BaPtSi(100) surface (space group P2<sub>1</sub>3, No. 198) | DFT (r2SCAN) | E<sub>vac</sub> − E<sub>F</sub> 2.89 eV
MgRhP(112) surface (space group Pnma, No. 62) | DFT (r2SCAN) | E<sub>vac</sub> − E<sub>F</sub> 4.19 eV
Ti<sub>5</sub>Ga<sub>2</sub>(001) surface (space group Imma, No. 74) | DFT (PBEsol) | E<sub>vac</sub> − E<sub>F</sub> 3.78 eV
AsTe(100) surface (space group Fm-3m, No. 225) | r2SCAN+rVV10 | E<sub>vac</sub> − E<sub>F</sub> 4.42 eV
CuRh2O4 (space group I41/amd), (101) surface | DFT (r2SCAN) | E<sub>vac</sub> − E<sub>F</sub> 5.12 eV
ZrAsP (space group C2/m), (111) surface | DFT (r2SCAN) | E<sub>vac</sub> − E<sub>F</sub> 4.51 eV
TiSb<sub>2</sub>(112) surface (space group I4/mcm, No. 140) | DFT (r2SCAN) | E<sub>vac</sub> − E<sub>F</sub> 4.48 eV
TaNb (space group P42/mmc), (212) surface | DFT (r2SCAN) | E<sub>vac</sub> − E<sub>F</sub> 3.76 eV
TaNiB<sub>2</sub>(150) surface (space group Cmcm, No. 63) | DFT (r2SCAN) | E<sub>vac</sub> − E<sub>F</sub> 4.58 eV
Ba2ScIrO3 (space group Cmcm), (010) surface | DFT (r2SCAN) | E<sub>vac</sub> − E<sub>F</sub> 2.54 eV
YHfB<sub>4</sub>(10-12) surface (space group P6/mmm, No. 191) | DFT (r2SCAN) | E<sub>vac</sub> − E<sub>F</sub> 3.57 eV
HfNiAl(211) surface (space group Imma, No. 74), spin-restricted | DFT (r2SCAN) | E<sub>vac</sub> − E<sub>F</sub> 4.09 eV
Ir<sub>4</sub>BeB<sub>3</sub>(101) surface (space group I4/mcm, No. 140) | DFT (PBEsol) | E<sub>vac</sub> − E<sub>F</sub> 5.21 eV
Sc3ZrO6 (space group P21/m), (30-1) surface | DFT (r2SCAN) | E<sub>vac</sub> − E<sub>F</sub> 3.21 eV
ZrWMn(011) surface (space group Imma, No. 74) | DFT (r2SCAN) | E<sub>vac</sub> − E<sub>F</sub> 3.18 eV
Ti<sub>2</sub>Pd<sub>5</sub>(111) surface (space group C2/c, No. 15) | DFT (r2SCAN) | E<sub>vac</sub> − E<sub>F</sub> 4.55 eV
TbGa<sub>3</sub>(0001) surface (space group P6<sub>3</sub>/mmc, No. 194) | DFT (r2SCAN) | E<sub>vac</sub> − E<sub>F</sub> 3.87 eV
Cr4ZrN5 (space group I4/m), (001) surface | DFT (r2SCAN) | E<sub>vac</sub> − E<sub>F</sub> 3.24 eV
Hf<sub>3</sub>GaSi<sub>2</sub>(103) surface (space group Cmcm, No. 63) | DFT (r2SCAN) | E<sub>vac</sub> − E<sub>F</sub> 4.30 eV
Nd<sub>3</sub>Cu<sub>4</sub>Ge<sub>4</sub>(011) surface (space group Immm, No. 71) | DFT (r2SCAN) | E<sub>vac</sub> − E<sub>F</sub> 3.47 eV
Ta<sub>3</sub>C<sub>2</sub>N(10-12) surface (space group P6<sub>3</sub>/mmc, No. 194) | DFT (r2SCAN) | E<sub>vac</sub> − E<sub>F</sub> 3.66 eV
ZrGe(100) surface (space group Fm-3m, No. 225) | DFT (r2SCAN) | E<sub>vac</sub> − E<sub>F</sub> 4.39 eV
L12 YPd3 (space group Pm-3m), (111) surface | DFT (r2SCAN) | E<sub>vac</sub> − E<sub>F</sub> 4.00 eV
Zr3Tl2C2 (space group P63/mmc), (0001) surface | DFT (PBEsol) | E<sub>vac</sub> − E<sub>F</sub> 4.33 eV
Ti<sub>6</sub>O(0001) surface (space group P-31c, No. 163) | DFT (r2SCAN) | E<sub>vac</sub> − E<sub>F</sub> 4.29 eV
Fe<sub>6</sub>Ga<sub>2</sub>B(10-10) surface (space group P-62m, No. 189) | DFT (r2SCAN) | E<sub>vac</sub> − E<sub>F</sub> 4.58 eV
TaRhTe<sub>2</sub>(010) surface (space group Pmna, No. 53) | r2SCAN+rVV10 | E<sub>vac</sub> − E<sub>F</sub> 4.60 eV
Sc<sub>2</sub>CoSi<sub>2</sub>(20-1) surface (space group C2/m, No. 12) | DFT (r2SCAN) | E<sub>vac</sub> − E<sub>F</sub> 3.21 eV
RhAuSn<sub>4</sub>(100) surface (space group P4/mmm, No. 123) | DFT (r2SCAN) | E<sub>vac</sub> − E<sub>F</sub> 4.45 eV
α-Pt<sub>2</sub>Si(001) surface | DFT (r2SCAN) | E<sub>vac</sub> − E<sub>F</sub> 5.08 eV; vs experimental value: Pt2Si (I4/mmm): work function 5.6 eV
NdNi2Si2 (space group I4/mmm), (103) surface, no spin | DFT (r2SCAN) | E<sub>vac</sub> − E<sub>F</sub> 3.90 eV
HfGa2-type TiAl<sub>2</sub>(116) surface | DFT (r2SCAN) | E<sub>vac</sub> − E<sub>F</sub> 4.49 eV